Q: What does r2SCAN ΔSCF give for a Ga atom (with a share of the trapped electrons; neighbours O at 1.87, 1.87 and 1.88 Å; nearest metal In at 2.66 Å; 1.64 Å from the defect) at an O vacancy (charge 0; the missing O was bonded to 2 In and 2 Ga; nearest metals Ga at 1.6 Å, In at 1.8 Å, In at 2.5 Å, Ga at 2.8 Å and Zn at 2.9 Å) in amorphous 2:3:1 indium-gallium-zinc oxide (remark: not checked against measurements; a learned potential made the glass)?
A: The Ga 2p XPS binding energy shift vs. the mean over Ga atoms in the defect-free film is -0.22 eV.

Task: estimate the LAK ΔSCF on r2SCAN geometries result for a Ga atom (neighbours O at 1.83, 1.93 and 1.93 Å; H at 1.59 Å; nearest metal Zn at 2.80 Å; 1.59 Å from the defect) at an O vacancy holding one H (charge -1; as H on metal; the missing O was bonded to 2 In and 1 Ga; nearest metals Ga at 2.0 Å, In at 2.4 Å, In at 2.4 Å, Zn at 3.1 Å and Ga at 3.1 Å) in amorphous 2:1:3 indium-gallium-zinc oxide (remark: not checked against measurements; a learned potential made the glass; it may ionize in a larger cell; metals trap two of the electrons, and in HSE06 such forms are almost never as stable as charge +1; includes a lasting rearrangement of the glass; without the cell's charged background, about 0.2 eV higher per unit of positive charge).
Answer: Ga 2p XPS binding energy shift vs. the mean over Ga atoms in the defect-free film -0.24 eV

Task: estimate the r2SCAN ΔSCF result for a Ga atom (neighbours O at 1.82, 1.84, 1.84 and 1.85 Å; nearest metal Zn at 3.05 Å) in Ga-Zn-O in the amorphous phase (Ga:Zn at. ratio 1:5) (defect-free, quenched sample 3) (remark: not checked against measurements; a learned potential made the glass).
Answer: Ga 2p XPS binding energy shift vs. the mean over Ga atoms in the defect-free film 0.21 eV

Q: What does HSE06 ΔSCF give for a Ga atom (bonded to 3 N at 1.94 Å; 2.0 Å from the defect's centre; 4.2 Å into the Al0.25Ga0.75N from the interface at the Ga face (0001) of GaN) at an N vacancy (charge +1; 3.5 Å into the Al0.25Ga0.75N from the interface at the Ga face (0001) of GaN) in a stack of coherently strained Al0.25Ga0.75N on GaN(0001) (remark: atoms' shifts narrowly missed their lab check; one small model of the interface; the alloy is an ordered stand-in)?
A: The E_B(Ga 2p, with defect) − E_B(Ga 2p, same atom without defect) is 0.56 eV.

Task: estimate the HSE06 ΔSCF on r2SCAN geometries result for a random atom in amorphous 1:2:1 indium-gallium-zinc oxide (defect-free) (remark: not checked against measurements; a learned potential made the glass).
Answer: Ga 2p BE shift vs. the defect-free film's Ga mean (average of 16 sites) 0.11 eV, Ga 2p BE shift vs. the defect-free film's Ga mean (lowest of 16 sites) -0.34 eV, Ga 2p core-level binding energy shift relative to the Ga average in the defect-free film (maximum over 16 sites) 0.54 eV, dispersion (1 s.d.) of gallium 2p core-level shifts among 16 sites 0.22 eV, mean Ga 2p binding energy of the 11 sites bound to 4 O minus that of all Ga atoms in the defect-free film 0.13 eV and mean Ga 2p binding energy of the 5 sites bound to 5 O minus that of all Ga atoms in the defect-free film 0.05 eV

Q: What does r2SCAN ΔSCF give for a Ga atom (neighbours O at 1.86, 1.94, 1.95 and 2.01 Å; H at 1.71 Å; nearest metal Zn at 2.87 Å; 1.71 Å from the defect) at an O vacancy holding one H (charge -1; as H on metal; the missing O was bonded to 2 In and 1 Ga; nearest metals Ga at 1.6 Å, In at 1.6 Å, In at 2.8 Å, Ga at 3.2 Å and Zn at 3.5 Å) in amorphous In-Ga-Zn oxide (In:Ga:Zn = 2:1:2) (remark: not checked against measurements; a learned potential made the glass; it may ionize in a larger cell; metals trap two of the electrons, and in HSE06 such forms are almost never as stable as charge +1; without the cell's charged background, about 0.2 eV higher per unit of positive charge)?
A: The Ga 2p XPS binding energy shift vs. the mean over Ga atoms in the defect-free film is -0.28 eV.

Task: estimate the HSE06 ΔSCF on r2SCAN geometries result for a Ga atom (neighbours O at 1.85, 1.86 and 1.93 Å; H at 1.58 Å; nearest metal In at 3.05 Å; 1.58 Å from the defect) at an O vacancy holding one H (charge +1; as H on metal; the missing O was bonded to 2 In and 1 Ga; nearest metals Ga at 1.8 Å, In at 2.5 Å, In at 2.5 Å, Zn at 3.2 Å and In at 3.6 Å) in amorphous 5:1:6 indium-gallium-zinc oxide (remark: not checked against measurements; a learned potential made the glass; without the cell's charged background, about 0.2 eV higher per unit of positive charge).
Answer: Ga 2p XPS binding energy shift vs. the mean over Ga atoms in the defect-free film 0.11 eV

Task: estimate the HSE06 ΔSCF on r2SCAN geometries result for a Ga atom (neighbours O at 1.87, 1.88, 1.89 and 2.05 Å; H at 1.74 Å; nearest metal In at 3.02 Å; 1.74 Å from the defect) at an O vacancy holding two H (charge 0; as two H on metals; the missing O was bonded to 1 In and 2 Ga; nearest metals Ga at 2.0 Å, In at 2.0 Å, Ga at 2.4 Å, Ga at 3.0 Å and Ga at 3.2 Å) in In-Ga-O in the amorphous phase (In:Ga at. ratio 1:5) (remark: not checked against measurements; a learned potential made the glass).
Answer: Ga 2p XPS binding energy shift vs. the mean over Ga atoms in the defect-free film -0.17 eV

Task: estimate the HSE06 ΔSCF result for a Ga atom (bonded to 5 O at 1.88 to 2.05 Å; 3.1 Å from the defect's centre; 3.5 Å into the amorphous In3GaZn2O8 from the interface) at an O vacancy with added 2 H (charge +4; 2.1 Å into the amorphous In3GaZn2O8 from the interface) in a stack of a-HfO2/a-In3GaZn2O8 stack (remark: atoms' shifts narrowly missed their lab check; one small model of the interface; includes a wider rearrangement of the stack; the passivant doesn't stay bonded at the defect).
Answer: E_B(Ga 2p, with defect) − E_B(Ga 2p, same atom without defect) 0.76 eV

Q: What does HSE06 ΔSCF give for a Ga atom (bonded to 3 N at 1.98 to 2.00 Å; 0.0 Å from the defect's centre; 0.8 Å into the GaN from the interface at the Ga face (0001) of GaN) at a Ga dangling bond (backed by three N) (charge 0; spin moment 1 μB; 0.8 Å into the GaN from the interface at the Ga face (0001) of GaN) in a stack of Al2SiO5 on GaN(0001) (remark: atoms' shifts narrowly missed their lab check; one small model of the interface; the mean of any spin-split line)?
A: The E_B(Ga 2p, with defect) − E_B(Ga 2p, same atom without defect) is 0.04 eV.

Task: estimate the HSE06 ΔSCF on r2SCAN geometries result for a Ga atom (neighbours O at 1.87, 1.90, 1.93, 2.01 and 2.01 Å; nearest metal Ga at 2.80 Å; 2.31 Å from the defect) at interstitial H (charge +1; as a hydroxyl; nearest metals Ga at 2.3 Å, In at 2.7 Å, Ga at 3.1 Å, In at 3.3 Å and Ga at 3.3 Å) in amorphous In-Ga oxide (In:Ga = 1:2) (remark: not checked against measurements; a learned potential made the glass; without the cell's charged background, about 0.2 eV higher per unit of positive charge).
Answer: Ga 2p XPS binding energy shift vs. the mean over Ga atoms in the defect-free film 0.23 eV

Task: estimate the PBEsol ΔSCF on r2SCAN geometries result for the Ga–vacancy complex (Ga_Ti–Vac_O) in rutile (TiO2) (charge +1, atom: Ga with 5 O at 1.86 to 1.97 Å, part of the defect) (remark: such values missed their lab check, which had only other elements).
Answer: Ga 2p XPS chemical shift vs. Ga on the Ti site (q = -1) 0.27 eV